Q: What does r2SCAN on HSE06 geometries give for a Hf interstitial defect (Hf_i) in diamond cubic Si (charge +2, spin 1, about C3v symmetry, nucleus: Si with 4 Si at 2.33 to 2.52 Å and 1 Hf at 2.52 Å, 2.52 Å from the atom with the most spin, mean of 3 alike) (remark: the ground state is unsure)?
A: The net spin within the atom's Voronoi cell is 0.043 electrons.

Q: What does DD-r2SCAN give for C on O's site in monoclinic HfO2 (P21/c) (on the O site with 3 Hf neighbours at a mean 2.08 Å, net spin 0 μB at charge +6 and 1 μB at charge +5) (remark: it has rearranged away from the named sites; one charge is never the lowest (negative U); an unsure charge correction; such values missed their lab check)?
A: The FWHM at 0 K of the luminescence from electron capture by a centre of charge +6 is 0.48 eV.

Q: What does PBE0-D3(BJ) give for the gas-phase reaction ZnH(hmds) → Zn + SiMe3(NHSiMe3) (hmds: bis(trimethylsilyl)amido)?
A: The magnitude of the imaginary vibrational frequency at the first-order saddle point is 1092 cm-1, the length of the Zn-H bond being cleaved at the first-order saddle point is 1.626 Å, the length of the Zn-N bond being cleaved at the first-order saddle point is 2.031 Å and the transition-state N-H bond length (bond being formed) is 1.766 Å.

Task: estimate the HSE06 on r2SCAN geometries result for a Ga atom (neighbours O at 1.83, 1.86 and 1.93 Å; H at 1.58 Å; nearest metal Zn at 2.98 Å; 1.58 Å from the defect) at interstitial H (charge -1; as H on metal; nearest metals Ga at 1.6 Å, In at 2.2 Å, Zn at 3.2 Å, Zn at 3.3 Å and Zn at 3.3 Å) in amorphous phase of In-Ga-Zn-O with 3:1:2 cation stoichiometry (remark: such values missed their lab check; a learned potential made the glass; usually not the lowest form at this charge).
Answer: ⁷¹Ga quadrupole coupling C_Q (eQV_zz/h) -21.5 MHz and electric field gradient asymmetry parameter 0.81

Q: What does DFT-HSE06 give for Ni substituting for Al (Ni_Al) in α-Al2O3 (in its lowest form at each charge) (remark: the supercell may bias an open shell's anisotropy; not checked against measurements)?
A: The shift of the defect formation energy on -1.5% hydrostatic volume change, q = -1, Fermi level pinned at the valence band maximum is 114 meV, the shift of the defect formation energy on +1.5% hydrostatic volume change, q = -1, Fermi level pinned at the valence band maximum is -113 meV, the E_form(ε_biax = -2%) − E_form(ε_biax = 0), (001) plane, q = -1, E_F = E_V is 180 meV, the E_form(ε_biax = +2%) − E_form(ε_biax = 0), (001) plane, q = -1, E_F = E_V is -411 meV, the ΔE_form (-1% strain, uniaxial stress ∥ [100], q = -1, E_F at VBM, most stable orientation) is 31 meV and the ΔE_form (+1% strain, uniaxial stress ∥ [100], q = -1, E_F at VBM, most stable orientation) is -73 meV.

Task: estimate the LAK on r2SCAN geometries result for a Zn atom (bonded to 4 O at 1.94 to 1.99 Å) in amorphous GaZnO_x (Ga/Zn = 1/2) (defect-free, quenched sample 1) (remark: such values missed their lab check; a learned potential made the glass).
Answer: ⁶⁷Zn NQCC (C_Q) -12.5 MHz

Task: estimate the transition-state theory on HSE06-D3(BJ)//r2SCAN+rVV10 result for 1-hexene adsorbed on methylated a-SiO2 representing SiOCH, with surface densities of 2.8 nm⁻² for Si-CH3 and 1.4 nm⁻² for OH (1.45 nm² cell) (remark: not checked against measurements; one patch of a glass that a learned potential made; the slab may have a lower form).
Answer: Arrhenius activation energy for molecular desorption (250 °C) 0.65 eV, log10 of the molecular desorption rate constant in s⁻¹ at 150 °C 9.3, log10 of the molecular desorption rate constant in s⁻¹ at 250 °C 10.8, log10 of the molecular desorption rate constant in s⁻¹ at 350 °C 11.8 and log10 of the molecular desorption rate constant in s⁻¹ at 450 °C 12.5

Task: estimate the ωB97M-V/SMD//B3LYP-D4 with no outer waters result for the [Ti(C3H6NO2)(OH)3(H2O)] species in an aqueous medium (distorted octahedral, singlet, ligand bound by 1 amine N and 1 carboxyl O; ligand, in any protonation state: L-alaninate).
Answer: intrinsic atomic orbital (IAO) charge of the Ti atom 1.47 e, intrinsic atomic orbital charge on the L-alaninate ligand -0.44 e, mean IAO partial charge on the OH ligands -0.39 e, IAO-derived charge of the aquo ligand 0.13 e and q_IAO(most positive H) 0.431 e

Task: estimate the ωB97X-D3(BJ) result for gaseous AlF2(NH2) (name: amidodifluoroaluminium).
Answer: r(Al-F) (center to ligand) 1.647 Å, distance between Al and N 1.749 Å, θ(F–Al–F) 119 ° and bond angle ∠(F–Al–N) 121 °

Task: estimate the DFT-PBEsol result for a random distribution of Cl on the N sublattice of W2N (I41/amd) (12.0 per 100 lattice sites, or 36% of the N sites) (remark: the lattice partly rebuilt itself on relaxing; a cell changed shape, which a film might not allow; not fully relaxed).
Answer: shortest Cl–Cl distance 2.60 Å, minimum interatomic distance r_min for Cl-N pairs 2.41 Å, minimum interatomic distance r_min for Cl-W pairs 2.28 Å, shortest N–N distance 2.55 Å, minimum interatomic distance r_min for N-W pairs 1.93 Å and shortest W–W distance 2.44 Å

Task: estimate the transition-state theory on r2SCAN+rVV10 result for the reaction [C6H5N]H* + SiH3(NiPr2) → [C6H5N]SiH3* + HNiPr2 (SiH3(NiPr2) = (diisopropylamino)silane) at a full inhibitor layer of aniline (bound by aniline → C6H6N* + ½ H2; 2.6 per nm²) on clean Mo(110) (1.54 nm² cell, gas at 10 Pa) (remark: not checked against measurements; an unconfirmed saddle; with estimated vibrations).
Answer: log₁₀ of the net reaction rate per surface site (s⁻¹) at 150 °C, side reactions ignored -16.6, log₁₀ of the net reaction rate per surface site (s⁻¹) at 250 °C, side reactions ignored -13.8 and log₁₀ of the net reaction rate per surface site (s⁻¹) at 350 °C, side reactions ignored -11.8

Task: estimate the DFT-PBEsol result for PtSbS (P213) (r2SCAN structure).
Answer: ρ₀ × λ, isotropic constant electron mean free path 24.6 ×10⁻¹⁶ Ω m²

Task: estimate the PBEsol on HSE06 geometries result for a C interstitial defect (C_i) in monoclinic ZrO2 (P21/c) (charge -1, spin 1/2, about C1 symmetry, nucleus: C with 1 O at 1.40 Å and 3 Zr at 2.19 to 2.47 Å, part of the defect and with the most spin) (remark: this charge is never the stable one).
Answer: carbon-13 contact hyperfine coupling 31.4 MHz, axial component b of the carbon-13 hyperfine tensor (A∥ = a + 2b) 46.5 MHz and net spin within the atom's Voronoi cell 0.504 electrons

Task: estimate the LAK on r2SCAN geometries result for an O atom (of a hydroxyl; neighbours Ga at 1.88 Å (which has 4 O), Zn at 1.93 Å (4 O); H at 1.005 Å; 1.0 Å from the defect) at interstitial H (charge +1; as a hydroxyl; nearest metals Ga at 2.5 Å, Zn at 2.5 Å, Zn at 2.9 Å, In at 3.1 Å and In at 3.4 Å) in low-density non-crystalline InGaZnO4 (mass density 5.24 g/cm³) (remark: such values missed their lab check; a learned potential made the glass).
Answer: C_Q (e²qQ/h) of ¹⁷O 6.56 MHz and electric field gradient asymmetry parameter 0.50

Q: What does transition-state theory on ωB97M-V//r2SCAN+rVV10 give for bis(ethylcyclopentadienyl)ruthenium adsorbed on a full inhibitor layer of acetylacetone (enol) (bound by Hacac + NH2* → C5H7O2* + NH3; 3.4 per nm²), less one molecule per cell, on amorphous Si3N4 with 4.3 NH2 and 4.3 NH per nm² (1.16 nm² cell, gas at 10 Pa) (remark: not checked against measurements; one patch of a glass that a learned potential made; the slab has a lower form; with estimated vibrations)?
A: The base-10 logarithm of the equilibrium fractional coverage of the intact adsorbate at 250 °C, without reactions is -6.1.

Q: What does LAK on r2SCAN geometries give for β-Ga2O3 (C2/m) with La on 8.33% of the Ga sites (3.2×10²¹ cm⁻³) (periodic array of neutral dopants, site beside 6 O, at the undoped r2SCAN lattice, no spin-orbit coupling) (remark: the same calculation in HSE06 missed its lab check; other states lie between the host-like edges)?
A: The calculated doped-minus-undoped band gap difference using the host-like band edges is 0.396 eV.

Task: estimate the RPBE result for an F interstitial located at the Sigma 11 (113)[1-10] symmetric tilt boundary in fluorite NiSi2 (one solute atom per 0.72 nm²) (remark: not checked against measurements).
Answer: segregation energy for the energetically preferred site, interstitial solute in bulk NiSi2 as reference (negative = stable segregation) -2.15 eV

Q: What does DFT-r2SCAN give for a suspended 1.09 nm diameter [111]-oriented nanowire of AlPt (P213) (54 atoms per repeat, as Al27Pt27) (remark: partly reconstructed from the ideal cut)?
A: The mean relative bond-length change Δd/d_0 on relaxing the ideal bulk-truncated structure is -1.4 % and the maximum internuclear distance across the wire is 10.1 Å.

Task: estimate the CCSD(T)//ωB97X-D3(BJ) result for the electron-attachment-induced fragmentation of vapor-phase GeI2 into GeI⁻ and neutral I (remark: not checked against measurements).
Answer: thermochemical onset at 0 K 1.07 eV

Task: estimate the r2SCAN+rVV10 result for the reaction HBpin → C6H12BO2* + H* (by C-H scission; HBpin = pinacolborane) on clean W(110) (1.13 nm² cell).
Answer: C–H separation at the saddle point for the bond that breaks 1.45 Å and lower limit on the imaginary-mode wavenumber at the TS 1124 cm-1

Q: What does r2SCAN with spin–orbit coupling + Boltzmann transport with a constant mean free path give for Ga2Ni6Y3 (Im-3m) (r2SCAN structure) (remark: the same calculation in r2SCAN missed its lab check)?
A: The ordinary Hall coefficient for ω_cτ ≪ 1 at 295 K (R_H < 0 for electrons) is -0.460 ×10⁻¹⁰ m³/C.

Q: What does PBEsol on HSE06 geometries give for the model's 2 Si atoms bonded to two Si, one H and one O in the Si in a stack of HfO2/SiO2/Si(001) (remark: atoms' shifts narrowly missed their lab check; one small model of the interface; the frozen core made Si's shifts 12% too large in test molecules)?
A: The average initial-state Si 2p core-level shift relative to the mean binding energy inside the silicon is 0.29 eV, the lowest initial-state contribution to the Si 2p chemical shift from the mean peak position inside the silicon is 0.25 eV and the maximum initial-state Si 2p CLS with respect to the Si-interior average is 0.34 eV.

Task: estimate the optB88-vdW on rev-vdW-DF2 geometries result for an ordered monolayer of the sulfonic acid C12H26O3S (R-SO3H → RSO3* + ½ H2, R = dodecyl) on clean Co(0001) (remark: this kind of calculation missed its lab check).
Answer: most stable coverage by energy per molecule (among 3.17, 3.81 and 4.76) 4.76 molecules/nm²

Q: What does DFT-r2SCAN give for interstitial Ru in amorphous Ru50Zr50 (relaxed from the largest voids, mean over sites) (remark: this method missed its lab check; a learned potential made the glass; single hops understate the barrier to diffusion)?
A: The lowest single-hop migration barrier is 1.13 eV.